First-principles data

[r2SCAN] CuCrSnSe4 (Imma): dE_g/dP = 2.7 meV/GPa, calculated band gap volume deformation potential = -0.20 eV, calculated direct-gap volume deformation potential aV = -0.20 eV, volume dependence of the magnetic moment, ∂ln m/∂ln V = 0.52, inverse volume compressibility = 72.0 GPa
[r2SCAN+U+rVV10] KFeH4P4O14 (P-1): dE_g/dP = 14.8 meV/GPa, calculated band gap volume deformation potential = -0.55 eV, calculated direct-gap volume deformation potential aV = -0.57 eV, volume dependence of the magnetic moment, ∂ln m/∂ln V = 0.00, inverse volume compressibility = 36.9 GPa
[r2SCAN+rVV10] BaLaAlTe4 (P2_1/m): dE_g/dP = -118 meV/GPa, calculated band gap volume deformation potential = 3.72 eV, calculated direct-gap volume deformation potential aV = 3.32 eV, inverse volume compressibility = 31.5 GPa
[r2SCAN] SrAsO3 (P1): dE_g/dP = 1.2 meV/GPa, calculated band gap volume deformation potential = -0.07 eV, calculated direct-gap volume deformation potential aV = -1.01 eV, inverse volume compressibility = 53.1 GPa
[r2SCAN+rVV10] CsInSb (C2/m): dE_g/dP = 37.3 meV/GPa, calculated band gap volume deformation potential = -0.82 eV, calculated direct-gap volume deformation potential aV = -0.87 eV, inverse volume compressibility = 22.0 GPa
[r2SCAN+rVV10] C3H10Cl2N2O4 (P-1): dE_g/dP = 60.3 meV/GPa, calculated band gap volume deformation potential = -1.02 eV, calculated direct-gap volume deformation potential aV = -1.08 eV, inverse volume compressibility = 16.9 GPa
[r2SCAN] sodalite-type Li4Be3(PO4)3Br: dE_g/dP = 84.0 meV/GPa, calculated band gap volume deformation potential = -6.16 eV, calculated direct-gap volume deformation potential aV = -6.16 eV, inverse volume compressibility = 73.4 GPa
[r2SCAN+rVV10] C17H17FO2 (P-1): dE_g/dP = -81.9 meV/GPa, calculated band gap volume deformation potential = 1.01 eV, calculated direct-gap volume deformation potential aV = 0.95 eV, inverse volume compressibility = 12.3 GPa
[r2SCAN+U] Sr2Co(SeO3)3 (P-1): dE_g/dP = -19.5 meV/GPa, calculated band gap volume deformation potential = 0.91 eV, calculated direct-gap volume deformation potential aV = 0.76 eV, volume dependence of the magnetic moment, ∂ln m/∂ln V = 0.00, inverse volume compressibility = 46.5 GPa
[r2SCAN+rVV10] BaSeS2 (C2/c): dE_g/dP = 6.4 meV/GPa, calculated band gap volume deformation potential = -0.09 eV, calculated direct-gap volume deformation potential aV = -0.40 eV, inverse volume compressibility = 14.0 GPa
[r2SCAN] SnNb3(PO4)6 (R3): dE_g/dP = 19.2 meV/GPa, calculated band gap volume deformation potential = -1.19 eV, calculated direct-gap volume deformation potential aV = -1.09 eV, inverse volume compressibility = 62.0 GPa
[r2SCAN+rVV10] SrSnSe2 (Cm): dE_g/dP = -128 meV/GPa, calculated band gap volume deformation potential = 4.89 eV, calculated direct-gap volume deformation potential aV = 4.89 eV, inverse volume compressibility = 38.2 GPa
[r2SCAN+U] K2Co(SeO3)2 (C2/m): dE_g/dP = -3.6 meV/GPa, calculated band gap volume deformation potential = 0.21 eV, calculated direct-gap volume deformation potential aV = 0.21 eV, volume dependence of the magnetic moment, ∂ln m/∂ln V = -0.01, inverse volume compressibility = 58.1 GPa
[r2SCAN] akimotoite (magnesium metasilicate): dE_g/dP = 61.2 meV/GPa, calculated band gap volume deformation potential = -12.8 eV, calculated direct-gap volume deformation potential aV = -12.1 eV, inverse volume compressibility = 210 GPa [measured: bulk modulus 212 GPa (ilmenite structure, 298 K, adiabatic)]
[r2SCAN] V3AsTe3 (P6_3/m): dE_g/dP = 33.4 meV/GPa, calculated band gap volume deformation potential = -1.42 eV, calculated direct-gap volume deformation potential aV = -1.84 eV, volume dependence of the magnetic moment, ∂ln m/∂ln V = 0.90, inverse volume compressibility = 42.6 GPa
[r2SCAN] Ba3SrY8Cu4O20 (Pm): dE_g/dP = 7.0 meV/GPa, calculated band gap volume deformation potential = -0.92 eV, calculated direct-gap volume deformation potential aV = 0.32 eV, volume dependence of the magnetic moment, ∂ln m/∂ln V = 0.07, inverse volume compressibility = 132 GPa
[r2SCAN+rVV10] BaSe3 (barium triselenide) (P-42_1m): dE_g/dP = 16.1 meV/GPa, calculated band gap volume deformation potential = -0.58 eV, calculated direct-gap volume deformation potential aV = 0.16 eV, inverse volume compressibility = 36.3 GPa
[r2SCAN] MgGaON (Pca2_1): dE_g/dP = 34.8 meV/GPa, calculated band gap volume deformation potential = -5.36 eV, calculated direct-gap volume deformation potential aV = -5.48 eV, inverse volume compressibility = 154 GPa
[r2SCAN] stillwellite-type strontium boroarsenate: dE_g/dP = 25.1 meV/GPa, calculated band gap volume deformation potential = -2.29 eV, calculated direct-gap volume deformation potential aV = -2.29 eV, inverse volume compressibility = 91.2 GPa
[r2SCAN+U+rVV10] sinkankasite (MnAl(HPO4)2(OH)·6H2O): dE_g/dP = -5.9 meV/GPa, calculated band gap volume deformation potential = 0.25 eV, calculated direct-gap volume deformation potential aV = 0.25 eV, volume dependence of the magnetic moment, ∂ln m/∂ln V = 0.00, inverse volume compressibility = 42.5 GPa
[r2SCAN+U+rVV10] CaCo4(TeO3)4Cl2 (C2/c): dE_g/dP = -40.2 meV/GPa, calculated band gap volume deformation potential = 1.52 eV, volume dependence of the magnetic moment, ∂ln m/∂ln V = 0.03, inverse volume compressibility = 37.7 GPa
[r2SCAN+rVV10] C8H10CdCl2N4 (Pc): dE_g/dP = -337 meV/GPa, calculated band gap volume deformation potential = 4.41 eV, calculated direct-gap volume deformation potential aV = 4.41 eV, inverse volume compressibility = 13.1 GPa
[r2SCAN+rVV10] Ta3Br7 (Cmce): dE_g/dP = 38.2 meV/GPa, calculated band gap volume deformation potential = -0.73 eV, calculated direct-gap volume deformation potential aV = -0.72 eV, inverse volume compressibility = 19.1 GPa
[r2SCAN] Nb2SbO7F (Cmmm): dE_g/dP = 48.9 meV/GPa, calculated band gap volume deformation potential = -10.9 eV, calculated direct-gap volume deformation potential aV = -11.2 eV, inverse volume compressibility = 223 GPa
[r2SCAN] LiCa2CuN2 (P4_2/mnm): dE_g/dP = -5.8 meV/GPa, calculated band gap volume deformation potential = 0.48 eV, calculated direct-gap volume deformation potential aV = 0.48 eV, inverse volume compressibility = 81.8 GPa
[r2SCAN] CuZn2AlSe4 (I-42m): dE_g/dP = 78.1 meV/GPa, calculated band gap volume deformation potential = -5.34 eV, calculated direct-gap volume deformation potential aV = -5.34 eV, inverse volume compressibility = 68.4 GPa
[r2SCAN+rVV10] C18H28Br2 (P-1): dE_g/dP = -52.1 meV/GPa, calculated band gap volume deformation potential = 0.60 eV, calculated direct-gap volume deformation potential aV = 0.66 eV, inverse volume compressibility = 11.6 GPa
[r2SCAN+rVV10] SrGe2S5 (Fd-3m): dE_g/dP = -52.0 meV/GPa, calculated band gap volume deformation potential = 1.95 eV, calculated direct-gap volume deformation potential aV = 1.95 eV, inverse volume compressibility = 37.5 GPa
[r2SCAN+U] hexagonal perovskite rubidium nickel chloride: dE_g/dP = -31.7 meV/GPa, calculated band gap volume deformation potential = 0.64 eV, calculated direct-gap volume deformation potential aV = 0.73 eV, volume dependence of the magnetic moment, ∂ln m/∂ln V = 0.03, inverse volume compressibility = 20.1 GPa
[r2SCAN+rVV10] Ag2InAlSe4 (I-4): dE_g/dP = 39.2 meV/GPa, calculated band gap volume deformation potential = -2.26 eV, calculated direct-gap volume deformation potential aV = -2.26 eV, inverse volume compressibility = 57.6 GPa
[r2SCAN] Y2O2(CO3) (Cmcm): dE_g/dP = 19.6 meV/GPa, calculated band gap volume deformation potential = -2.68 eV, calculated direct-gap volume deformation potential aV = -2.67 eV, inverse volume compressibility = 137 GPa
[r2SCAN+U] NiTiTaO6 (P4_2nm): dE_g/dP = 25.9 meV/GPa, calculated band gap volume deformation potential = -5.26 eV, calculated direct-gap volume deformation potential aV = -5.20 eV, volume dependence of the magnetic moment, ∂ln m/∂ln V = 2.14, inverse volume compressibility = 203 GPa